{"formula": "Sc5 Se7", "sg": "C2/m", "case": "(001) surface plane, top layer Se, then Sc", "xc": "DFT-r2SCAN", "work function [eV]": 3.87}
{"formula": "C12H9InO6", "sg": "Pmc2_1", "xc": "r2SCAN+rVV10", "volume [Å³/atom]": 9.5}